First-principles data

LaScAl2O6 (P-3m1), ε_[11-20] = +1%, uniaxial by PBE0 => calculated lowest direct bandgap 6.089 eV, 50th-percentile optical transition energy 11.86 eV
KLiZn3O4 (Cm), (001) biaxial strain, ε = +1.5% by GGA-PBEsol => conduction-band effective mass 0.28 m₀
TiPtS4 (P-3m1) by r2SCAN+rVV10 (remark: doubtful: it includes the strain energy of another functional's geometry) => formation energy per atom -1.03 eV atom⁻¹
Zr3PtNiMnAl3 (P-6) by WC (remark: doubtful: it includes the strain energy of another functional's geometry) => formation energy per atom -0.71 eV atom⁻¹
FeGe4S2Te3 (Cm) by GGA-PBEsol => magnetic moment per atom 0.32 μ_B/atom
Bi2Sb4Se9 (P-1) by B1WC => calculated Eg 0.64 eV
GaAlSb2 (R3m) by r²SCAN => hole effective mass (harmonic mean over directions) 0.118 m₀
MnN2Se2 (P-3m1) by DFT-LDA => density of electronic states g(E) within roughly 0.2 eV on either side of the Fermi level 0.268 states/eV per atom, spin polarization near EF -48.86 %, maximum local spin moment 2.808 Bohr magnetons
Ag3Pd2Sn (C2), at 2.5 gigapascals by r²SCAN => volume 16.7 Å³/atom
ScZrTaO6 (P42nm), at 20 gigapascals by HSE => calculated lowest direct bandgap 4.900 eV
BaLi2GeS4 (I-42m) by HSE => calculated Eg 3.28 eV [experimental value: band gap = 3.66 eV (tetragonal)]
CaPt6B2 (P6/mmm), at 3 gigapascals by PBEsol+SOC => density of electronic states g(E) within roughly 0.2 eV on either side of the Fermi level 0.307 states/eV per atom